According to r²SCAN+rVV10, PbSi2O6 in P4_2/mnm has a formation energy of -2.14 eV per atom.
At the HSE06 hybrid DFT level, Li2HgSiSe4 in P-42m shows a calculated band gap of 2.10 eV.
At the r²SCAN+D4 level, La2HPO2 in Cmcm shows a volume of 17.7 Å³ per atom.
According to r2SCAN meta-GGA, MnRuSn in F-43m has a bulk modulus of 121 GPa.
At the HSE06 hybrid DFT level, Ta2Ru4ZnSn in I4_1/amd shows a volume of 15.1 Å³ per atom.
At the r2SCAN meta-GGA level, the (112) surface plane of TiFeRuSi in P4/nmm (non-spin-polarized) shows a surface energy of 2.80 J/m².
In the lab, Zn3As2 (α) shows a band gap of 0.93 eV (298 K). According to r²SCANh, Zn3As2 in Cmcm has a calculated band gap of 0.90 eV.
According to r2SCAN meta-GGA, Li6Ag3Sn in P4/mmm has a shear modulus of 14 GPa and a Young's modulus of 36 GPa.
At the PBEsol with the coupling to phonons level, BeNbTe in Cmcm shows a Sommerfeld coefficient γ of 11.24 mJ/(mol K²).
At the HSE06+D3 level, Tl2S in P-3m1 shows a magnetic moment of 0.00 μB per atom.
At the r2SCAN meta-GGA level, the (110) surface plane of Mg2AlTaN4 in Pc (remark: may be polar) shows a surface energy of 1.69 J/m².
At the GGA-PBEsol level, the (11-1) surface of Sc3B3N in C2/m shows a surface energy of 2.48 J/m².
At the GGA-PBEsol level, the (001) surface plane of Y2Au6Cd in I4/mmm shows a surface energy of 1.04 J/m².
According to r²SCAN, for the best-conducting or the mean polarisation, Sc7Ti2TaN10 in P6_3/mmc has an energy of the lowest plasmon for the best-conducting or the mean polarisation of 0.88 eV.
According to r²SCAN+U, FeMoO3 in R-3 has a largest atomic moment of 3.90 μB, a magnetisation of 0.00 T and a lead of parallel spins over the best other order of -289 meV per magnetic atom.
At the HSE06 hybrid DFT level, TlBa2F7 in P21/c shows a calculated band gap of 5.69 eV.
At the HSE06 hybrid DFT level, SrMn3O4 in P2/m shows a formation energy of -2.00 eV per atom.
At the r²SCAN with the gap of HSE06, with independent particles level, Ti3ReO8 in P2/m (gap: HSE06, wavelength: 248, period: 100, width: 30, height: 150) shows a film's refractive index n at 248 nm of 3.08 and a film's extinction coefficient k at 248 nm of 1.45.
According to r2SCAN meta-GGA, CsBa2SiO4F in I4/mcm has a formation energy of -3.12 eV per atom.
According to r2SCAN meta-GGA, K2PrSbS4 in C2 has a density of 3.51 g/cm³ and an energy above competing phases of 35 meV/atom.
According to r2SCAN meta-GGA, the (10-10) surface plane of RbAg2Au3 in P6/mmm (alternative termination) has a work function of 2.90 eV.
According to r2SCAN meta-GGA, the (211) surface plane of MgPdSn in F-43m has a surface energy of 1.08 J/m².
At the r²SCAN+rVV10 level, ThW6Te8 in R-3 shows a formation energy of -0.19 eV per atom.
According to r2SCAN meta-GGA, MgHfH4 in R-3m has a volume of 8.5 Å³ per atom.